Calculated properties

the aqueous conversion of [Mg(C2H6O7P2)(H2O)4] (octahedral, singlet, ligand bound by 2 phosphoryl O, protonated at alcohol O and phosphoryl O ×2) to [Mg(C2H6O7P2)(H2O)5] (octahedral, singlet, ligand bound by 1 phosphoryl O, protonated at alcohol O and phosphoryl O ×2), balanced by liquid water; ligand, in any protonation state: 1-hydroxyethane-1,1-diphosphonate by LC-ωPBE-D3(BJ)/SMD//B3LYP-D4 with no outer waters (remark: not checked against measurements) => standard Gibbs energy difference (products − reactants) at 25 °C 7.0 kJ mol⁻¹
gas-phase dissociation InMe2(OMe) → InMe(OMe) + CH3 by CCSD(T)//ωB97X-D3(BJ) (remark: not checked against measurements) => energy required to break the bond at T = 0 K 2.65 eV
polar Pca2₁ phase of Hf₀.₅Zr₀.₅O₂ with 3.12 cat.% Mg and compensating vacancies on 1.56% of O sites, (111) film, +1% biaxial strain, Zr₁₆Hf₁₅MgO₆₃ SQS cell, homogeneous polarization switching with polar and spacer layers interchanged by DFT (r2SCAN) (remark: not checked against measurements; another path to the same state is lower) => barrier height for polarization switching 57.5 meV per formula unit
V_O with NH added, near the amorphous SiO₂/amorphous InGaZnO₄ interface, 1.3 Å into the a-InGaZnO₄ from interface 1 by hybrid DFT (HSE06) (remark: one site in one model; the passivant doesn't stay bonded at the defect) => spin-only total magnetic moment of the supercell, charge state +2 0.00 μ_B